First-principles data

formula; symmetry; system; method; remark; overall reaction energy per atom removed [eV]
AlF₃ bulk; R-3c; etch reaction AlF3(s) + 2 CO(g) → AlF3(CO)2(g); rev-vdW-DF2//r2SCAN+rVV10; only r2SCAN+rVV10 has a lab check's verdict; 1.85
(0001) surface of LaF₃; -; reaction La* + 3 F* + 2 HBr(g) → La vacancy + LaFBr2(g) + 2 HF(g) at a top La atom (originally bonded to 9 F), 1.33 nm² supercell; HSE06-D3(BJ)//r2SCAN+rVV10; r2SCAN+rVV10 missed its lab check on which materials etch; 5.63
fluorinated α-Al₂O₃(0001) with 10.2 F/nm²; -; reaction Al* + 3 F* + 3 Sn(acac)2(g) → Al vacancy + Al(acac)3(g) + 3 SnF(acac)(g) at a top Al atom (originally bonded to 3 F and 3 O), surface: rebuilt, cell area: 1.37 nm²; HSE06-D3(BJ)//r2SCAN+rVV10; "r2SCAN+rVV10 missed its lab check on which materials etch; the starting site has a lower form; the surface has many rebuilt forms, and lower ones may exist"; 2.68
F-covered bixbyite In₂O₃(111) with 3.4 F atoms per nm²; -; reaction In* + 3 F* + SiI4(g) → In vacancy + InF2I(g) + SiFI3(g) at a top In atom (originally bonded to 3 O and 3 F), 1.78 nm² supercell; RPBE//r2SCAN+rVV10; r2SCAN+rVV10 missed its lab check on which materials etch; 2.40
HfF₄ bulk; C2/c; etch reaction HfF4(s) + 2 Hacnac(g) → HfF2(acnac)2(g) + 2 HF(g) (acnac = 4-iminopent-2-en-2-olate); HSE06-D3(BJ)//r2SCAN+rVV10; only r2SCAN+rVV10 has a lab check's verdict; 2.12
GaF3(01-12) at its fivefold site; -; reaction Ga* + 3 F* + 2 Al(CH3)3(g) → Ga vacancy + GaF(CH3)2(g) + 2 AlF(CH3)2(g) at a top Ga atom (originally bonded to 5 F), 2.01 nm² cell; rev-vdW-DF2//r2SCAN+rVV10; r2SCAN+rVV10 missed its lab check on which materials etch; 1.01
(011̄2) surface of InF₃; -; reaction In* + 3 F* + SiBr4(g) → In vacancy + InF2Br(g) + SiFBr3(g) at a top In atom (originally bonded to 6 F), 1.17 nm² supercell; HSE06-D3(BJ)//r2SCAN+rVV10; r2SCAN+rVV10 missed its lab check on which materials etch; 3.48
(110) surface of MgF₂; -; reaction Mg* + 2 F* + 2 HNMe2(g) → Mg vacancy + Mg(NMe2)2(g) + 2 HF(g) at a top Mg atom (originally bonded to 5 F), 1.58 nm² supercell; RPBE//r2SCAN+rVV10; r2SCAN+rVV10 missed its lab check on which materials etch; 7.26
amorphous AlOF; -; reaction Al* + 3 F* + 2 Zn(C2H5)2(g) → Al vacancy + AlF(C2H5)2(g) + 2 ZnF(C2H5)(g) at a top Al atom (originally bonded to 4 F and 2 O), in a rebuilt form of the surface, 1.39 nm² cell; HSE06-D3(BJ)//r2SCAN+rVV10; "r2SCAN+rVV10 missed its lab check on which materials etch; one site of one small amorphous model"; 6.58
bulk Ga2O3; C2/m; etch reaction 1/2 Ga2O3(s) + 3 Hhfac(g) → Ga(hfac)3(g) + 1.5 H2O(g); r2SCAN+rVV10; -; -0.39
HfF4(100); -; reaction Hf* + 4 F* + 2 NH3(g) → Hf vacancy + HfF4(NH3)2(g) at a top Hf atom (originally bonded to 6 F), 1.52 nm² cell; ωB97M-V//r2SCAN+rVV10; not checked against measurements; 1.66
(100)-oriented β-ZrF₄ surface; -; reaction Zr* + 4 F* + PMe3(g) → Zr vacancy + ZrF4(PMe3)(g) at a top Zr atom (originally bonded to 6 F), 1.54 nm² supercell; HSE06-D3(BJ)//r2SCAN+rVV10; not checked against measurements; 2.19
ZrO₂(1̄11) (monoclinic, fluorinated surface, 18.0 F/nm²); -; reaction Zr* + 4 F* + 4 Sn(acac)2(g) → Zr vacancy + Zr(acac)4(g) + 4 SnF(acac)(g) at a top Zr atom (originally bonded to already come out onto the surface, 6.4 Å from its site, and has 6 F), surface: rebuilt, cell area: 1.33 nm²; ωB97M-V//r2SCAN+rVV10; "r2SCAN+rVV10 missed its lab check on which materials etch; the surface has many rebuilt forms, and lower ones may exist; the surface is metastable, as it has a lower form"; 1.68
amorphous HfO₂ (6.7 F nm⁻²); -; reaction Hf* + 4 F* + 3 HI(g) → Hf vacancy + HfFI3(g) + 3 HF(g) at a top Hf atom (originally bonded to 5 F and 1 O), 1.19 nm² supercell; ωB97M-V//r2SCAN+rVV10; "r2SCAN+rVV10 missed its lab check on which materials etch; one patch of a glass that a learned potential made; the surface is metastable, as it has a lower form"; 5.50
CuCl₂ bulk; C2/m; etch reaction CuCl2(s) + Hacac(g) → CuCl(acac)(g) + HCl(g); rev-vdW-DF2//r2SCAN+rVV10; only r2SCAN+rVV10 has a lab check's verdict; 1.31
MgCl2(10-14); -; reaction Mg* + 2 Cl* + 2 C2H6(g) → Mg vacancy + Mg(C2H5)2(g) + 2 HCl(g) at a top Mg atom (originally bonded to 5 Cl), 1.56 nm² cell; RPBE//r2SCAN+rVV10; r2SCAN+rVV10 missed its lab check on which materials etch; 6.71
YF3(010); -; reaction Y* + 3 F* + 2 Hacac(g) → Y vacancy + YF(acac)2(g) + 2 HF(g) at a top Y atom (originally bonded to 8 F), 1.66 nm² cell; RPBE//r2SCAN+rVV10; r2SCAN+rVV10 missed its lab check on which materials etch; 2.76
unmodified (101̄0) surface of B4-type (wurtzite) ZnO; -; reaction Zn* + 2 HCl(g) + NH3(g) → Zn vacancy holding 2 H + ZnCl2(NH3)(g) at a top Zn atom (originally bonded to 3 O), 1.34 nm² supercell; RPBE//r2SCAN+rVV10; not checked against measurements; -2.25
NiCl₂(101̄4) slab with one more NiCl₂ unit; -; reaction Ni* + 2 Cl* + Hacac(g) → NiCl(acac)(g) + HCl(g) at the added Ni atom (originally bonded to 4 Cl), 1.44 nm² supercell; r2SCAN+rVV10; this method missed its lab check on which materials etch; 1.15
LaCl₃ bulk; P63/m; etch reaction LaCl3(s) + TMEDA(g) → LaCl3(TMEDA)(g) (TMEDA = tetramethylethylenediamine); ωB97M-V//r2SCAN+rVV10; only r2SCAN+rVV10 has a lab check's verdict; 1.47